{"compound": "otherwise H-saturated Si(001)(2×1)", "system": "reaction SiHCl(g) → SiHCl* (addition to dangling bonds; the Si atom bridges the two sites) at the two atoms of one dimer (bare Ge and bare Ge), 2.36 nm² supercell", "method": "ωB97M-V//r²SCAN+rVV10", "remark": "r2SCAN+rVV10 missed its lab check on barriers; a barrierless path may exist", "transition-state energy relative to the adsorbed state [eV]": 0.17, "E_TS − E(separated reactants) [eV]": -1.73}